Relaxed structures from a DFT study of the aqueous oxidation of the Ge-Ge bond of Ge(GeH3)3-GeH3 (a cluster model of germanium) by H2O2 with HF; 3 further explicit waters, its parts already together, one-step oxidation

They can include metastable forms and fragments. Learned potentials proposed many of the starting structures.

The reactants' complex (1 F, 5 Ge, 21 H and 5 O atoms, singlet), relaxed in B3LYP-D4 in a continuum of water:
32
pbc="F F F"
Ge 0.036 -3.757 0.255
Ge 1.083 -1.736 -0.622
Ge -0.602 -0.314 -1.665
Ge 2.685 -2.395 -2.344
Ge 2.314 -0.566 1.128
O -1.919 1.973 2.071
O -0.632 2.527 2.397
F -1.32 3.687 -1.654
O 0.663 2.869 0.076
O -3.06 2.942 -0.164
O -1.467 -0.651 2.233
H -1.101 -3.424 1.245
H 1.071 -4.635 0.992
H -0.565 -4.59 -0.898
H -1.368 -1.117 -2.739
H -1.626 0.213 -0.641
H 0.063 0.894 -2.358
H 3.373 -1.157 -2.962
H 3.785 -3.306 -1.756
H 1.983 -3.167 -3.483
H 3.535 -1.401 1.571
H 1.45 -0.3 2.381
H 2.828 0.797 0.614
H -1.761 0.984 2.104
H -0.183 2.621 1.508
H -3.624 3.676 0.128
H 0.041 3.132 -0.634
H 1.087 2.056 -0.244
H -2.63 2.584 0.661
H -2.078 3.39 -1.031
H -1.529 -1.063 1.355
H -0.534 -0.765 2.478

The products' complex (1 F, 5 Ge, 21 H and 5 O atoms, singlet), relaxed in B3LYP-D4 in a continuum of water:
32
pbc="F F F"
Ge -0.767 -3.547 0.416
Ge -0.054 -1.634 -0.935
Ge -1.919 -0.608 -2.134
Ge 1.847 -2.113 -2.398
Ge 1.908 -0.533 1.425
O -1.586 0.969 1.56
O 0.514 -0.327 0.256
F 1.644 3.373 0.945
O 0.639 2.13 -0.815
O -0.038 2.776 3.022
O -1.969 2.759 -0.461
H 0.426 -4.426 0.841
H -1.748 -4.414 -0.401
H -1.486 -3.042 1.684
H -2.479 -1.645 -3.13
H -3.044 -0.198 -1.163
H -1.457 0.633 -2.921
H 1.446 -3.18 -3.436
H 2.288 -0.835 -3.141
H 3.041 -2.644 -1.578
H 1.484 0.221 2.691
H 3.139 0.094 0.753
H 2.077 -2.042 1.656
H -0.889 0.436 1.114
H -0.316 2.411 -0.818
H 0.476 2.291 3.686
H 1.208 2.821 0.146
H 0.613 1.189 -0.484
H -1.076 1.578 2.143
H 0.616 3.017 2.33
H -2.564 2.394 -1.133
H -1.975 2.096 0.278
